K2NiH4 in I4/mmm, +2.25% shear strain between [001] and [100] by PET-MAD-S 1.6 (machine-learned potential) → ΔE vs. the undeformed cell 0.182 meV/atom, shear stress 0.173 GPa
NbCo2NiSi5 in P3m1, uniaxial [1-100] strain of +1.5% by PET-MAD-S 1.6 (machine-learned potential) → ΔE vs. the undeformed cell 2.182 meV/atom, uniaxial stress (tension positive) 3.406 GPa
K3In2Br5 in I4/mmm, -1.2% biaxial strain in the (100) plane by DFT (PBEsol) → ΔE vs. the undeformed cell 1.000 meV/atom, avg. in-plane stress (+ = tension) -0.363 GPa
Ni10HgAu in C2/m, +4.5% [010]/[100] shear strain by SevenNet-l3i5 (machine-learned potential) → ΔE vs. the undeformed cell 6.945 meV/atom, shear stress 4.072 GPa
Ba2LaTaO6 in R-3, uniaxial [1-100] strain of +1.5% by MACE-MPA-0 (machine-learned potential) → ΔE vs. the undeformed cell 0.410 meV/atom, uniaxial stress (tension positive) 1.608 GPa
InGaPAs in Cm, uniaxial [001] strain of +1% by r2SCAN meta-GGA → ΔE vs. the undeformed cell 0.765 meV/atom, uniaxial stress (tension positive) 1.028 GPa
Co7Al in Fm-3m, (001) in-plane biaxial strain of +2.25%, no out-of-plane cell relaxation by PET-OMat-S (machine-learned potential) → ΔE vs. the undeformed cell 12.15 meV/atom, avg. in-plane stress (+ = tension) 7.627 GPa
antiperovskite Ba3SnO in Pm-3m, +1.5% biaxial strain in the (001) plane by BLYP → ΔE vs. the undeformed cell 2.747 meV/atom, avg. in-plane stress (+ = tension) 0.910 GPa
Pt3Ag7 in C2/m, biaxial ε∥ = -0.75%, (001) plane by EAM (force field) → ΔE vs. the undeformed cell 1.113 meV/atom, avg. in-plane stress (+ = tension) -1.521 GPa
Pt5Ag3 in Amm2, biaxial ε∥ = -1%, (001) plane by EAM (force field) → ΔE vs. the undeformed cell 2.604 meV/atom, avg. in-plane stress (+ = tension) -2.665 GPa
LiNbFeSn in F-43m, biaxial ε∥ = +1%, (001) plane by r2SCAN meta-GGA → ΔE vs. the undeformed cell 2.391 meV/atom, avg. in-plane stress (+ = tension) 2.807 GPa
TiAl3-type Pd3In in I4/mmm, uniaxial strain ∥ [100]: +3%, transverse dimensions constant by PET-OMat-S (machine-learned potential) → ΔE vs. the undeformed cell 8.178 meV/atom, uniaxial stress (tension positive) 5.150 GPa